DFT results

DFT (r2SCAN) predicts that a Ga atom (neighbours O at 1.81, 1.82, 1.86 and 1.90 Å; nearest metal Zn at 3.09 Å; 2.46 Å from the defect) at interstitial H (charge +1; as a hydroxyl; nearest metals Ga at 2.5 Å, Ga at 2.6 Å, In at 2.6 Å, Ga at 2.9 Å and Zn at 3.1 Å) in amorphous form of InGaZnO4 (remark: not checked against measurements; a learned potential made the glass; without the cell's charged background, about 0.2 eV higher per unit of positive charge; with the core hole its sign may differ) has an initial-state Ga 1s binding-energy shift (relative to its element's mean in the defect-free film) of 0.21 eV and an initial-state Ga 1s binding-energy shift (relative to the same atom without the defect) of 0.76 eV.